DFT results

formula	symmetry	functional	lattice constant a [Å]	lattice constant c [Å]	density [g/cm³]	mean distance to the nearest neighbour [Å]
Ga5NP4	R3m	PBE	3.779	46.17	4.245	2.258